crystal  case  theory  remark  core-level Ru 3d5/2 binding energy (from the Fermi level, calibrated to one measured line) [eV]  core-level Ru 3d5/2 binding-energy shift (relative to the substrate's own line) [eV]
Ru(0001), with a full layer of H in fcc hollows  surface Ru atom (bonded to 2 H and 9 Ru, and to Si of the adsorbate; level with the adsorbate-free surface's top heavy atom) beside intact adsorbed SiH3, coverage 0.99 per nm²  RPBE ΔSCF on r2SCAN+rVV10 geometries  its lab check passed, but had no case like this; a bond of the surface opens  279.71  -0.28